Calculated properties

| Formula | Case | Method | Remark | Result |
|---|---|---|---|---|
| SF4 adsorbed on α-cristobalite SiO2(101) with 2.4 OSiMe3 and 2.4 OH per nm² | coverage 0.61 per nm², intact | r2SCAN+rVV10 | distant slab atoms move, so it may depend on the cell's size; one of several forms of this termination; at best metastable, as a reacted form is lower in r2SCAN+rVV10 | shortest hydrogen bond (O-H···F, from the surface's H to the acceptor) 1.74 Å; largest change in S-F bond length on adsorption 0.093 Å |
| COS on an a-Al₂O₃ surface with an OH density of 7.2 nm⁻² | molecular adsorption, coverage 0.90 nm⁻² | r2SCAN+rVV10 | one small patch, and a learned potential made the glass; the surface is metastable, as it has a lower form | shortest hydrogen bond (O-H···O, from the surface's H to the acceptor) 2.22 Å; largest change in S-C bond length on adsorption 0.002 Å; largest change in C-O bond length on adsorption 0.000 Å |
| H₂O₂ on Si₀.₅Ge₀.₅(100) with mixed Si–Ge dimers, OH on the Si end and H on the Ge end, on alternate sides of the row | molecular adsorption, coverage 0.82 nm⁻² | r2SCAN+rVV10 | one random arrangement of the alloy; at best metastable, as a reacted form is lower in r2SCAN+rVV10 | shortest hydrogen bond (O-H···O, from the adsorbate's H to the acceptor) 1.77 Å; largest change in O-H bond length on adsorption 0.016 Å; largest change in O-O bond length on adsorption -0.004 Å |
| BuNH2 adsorbed on β-Si3N4(0001) with 6.0 F and 6.0 NH per nm² | coverage 0.67 per nm², intact | r2SCAN+rVV10 | - | shortest hydrogen bond (N-H···N, from the surface's H to the acceptor) 2.02 Å |
| HBr on NH-terminated θ-TaN(0001), a complete NH layer occupying the next N sites | molecular adsorption, coverage 1.12 nm⁻² | r2SCAN+rVV10 | an idealized termination; at best metastable, as a reacted form is lower in r2SCAN+rVV10 | shortest hydrogen bond (Br-H···N, from the adsorbate's H to the acceptor) 2.31 Å; largest change in Br-H bond length on adsorption 0.047 Å |
| SiH3(NMe2) adsorbed on hydroxylated β-Ga2O3(010), with 5.8 terminal OH and 5.8 bridging OH per nm² | coverage 0.73 per nm², intact | r2SCAN+rVV10 | - | shortest hydrogen bond (O-H···N, from the surface's H to the acceptor) 1.89 Å; largest change in Si-H bond length on adsorption -0.017 Å; largest change in Si-N bond length on adsorption 0.014 Å; largest change in C-N bond length on adsorption 0.014 Å |
| HNEt2 adsorbed on Si(100)-(2×1), with one OH and one H on each dimer, and every OH on the same side of the row | coverage 0.85 per nm², intact | r2SCAN+rVV10 | - | shortest hydrogen bond (O-H···N, from the surface's H to the acceptor) 1.58 Å; largest change in C-N bond length on adsorption 0.011 Å |
| HBr on an a-InGaZnO₄ surface with an OH density of 6.9 nm⁻² | molecular adsorption, coverage 0.86 nm⁻² | r2SCAN+rVV10 | one small patch, and a learned potential made the glass; the surface is metastable, as it has a lower form; at best metastable, as a reacted form is lower in r2SCAN+rVV10 | shortest hydrogen bond (Br-H···O, from the adsorbate's H to the acceptor) 1.64 Å; largest change in Br-H bond length on adsorption 0.069 Å |
| BuOH adsorbed on amorphous Si2N2O with 1.7 NH2, 3.4 OH and 3.4 NH per nm² | molecular adsorption, coverage 0.85 nm⁻² | r2SCAN+rVV10 | one small patch, and a learned potential made the glass; the surface is metastable, as it has a lower form | shortest hydrogen bond (O-H···O, from the surface's H to the acceptor) 1.72 Å; largest change in O-H bond length on adsorption 0.028 Å; largest change in C-O bond length on adsorption 0.017 Å |
| N₂O adsorbate on TiN(111) with a mixed O/O-H termination (2:1) that completely fills the next-layer N sites | molecular adsorption, coverage 1.08 nm⁻² | r2SCAN+rVV10 | an idealized termination; at best metastable, as a reacted form is lower in r2SCAN+rVV10 | shortest hydrogen bond (O-H···O, from the surface's H to the acceptor) 2.12 Å; largest change in N-N bond length on adsorption -0.003 Å; largest change in N-O bond length on adsorption -0.001 Å |
| SiCl4 adsorbed on hydroxylated rutile SnO2(110), with 4.7 terminal OH and 4.7 bridging OH per nm² | coverage 0.78 per nm², intact | r2SCAN+rVV10 | - | shortest hydrogen bond (O-H···Cl, from the surface's H to the acceptor) 2.56 Å; largest change in Si-Cl bond length on adsorption 0.003 Å |